{"formula": "W2Co2CuAl3", "sg": "Pmmm", "case": "-0.75% biaxial strain in the (100) plane", "xc": "PBE", "volume [Å³ per atom]": 13}
{"formula": "Mg2SnPCl3", "sg": "P4/mmm", "xc": "SevenNet-l3i5 (machine-learned potential)", "formation energy [eV per atom]": -1.1}
{"formula": "CuRuCoNi", "sg": "F-43m", "xc": "PBE", "density of states within about 0.2 eV of the Fermi level [states/eV per atom]": 1.170, "mean Fermi velocity [10⁵ m/s]": 1.525, "spin polarisation near the Fermi level [%]": -41.43, "largest spin moment on one atom [μB]": 2.006}
{"formula": "AlBN2", "sg": "P3m1", "case": "at 16 GPa", "xc": "PBEsol+D3(BJ)", "hole mass (harmonic mean over directions) [m_e]": 0.871}